Calculated properties

Q: What does r²SCAN give for Pd2CuAg5(001) surface in P4/mmm, no. 123 (remark: on the first side of (001), nearest to Ag)?
A: The barrier to splitting gaseous H2 in r2SCAN is 1.03 eV, the energy of H2's fragments side by side in r2SCAN is 0.49 eV and the transition-state energy for splitting H2 in r2SCAN is 1.03 eV.

Task: estimate the r²SCAN result for LaAlSi2(0001) surface in P-3m1, no. 164.
Answer: barrier to splitting gaseous H2 in r2SCAN 0.81 eV, transition-state energy for splitting H2 in r2SCAN 0.81 eV and energy of H2's fragments side by side in r2SCAN 0.25 eV